compound	space group	case	functional	remark	C_Q(¹¹B) [MHz]	Voronoi spin population of the atom [electrons]
h-BN	P6_3/mmc	vacancy–H defect pair (V(N)–H(i)), at the measured lattice, charge +1, spin 1/2, about Cs symmetry, nucleus: B with 3 N at 1.43 to 1.47 Å, 2.43 Å from the atom with the most spin, mean of 2 alike	r2SCAN on HSE06 geometries	this charge is never the stable one	3.66	0.011